With PBEsol, we obtain for GaSc$_3$Ba$_2$O$_8$ (P3, #143) a mean electron mass of 0.49 electron masses. With LDA, we obtain for a sheet of In3GaTe4 a mean electron mass of 0.15 electron masses.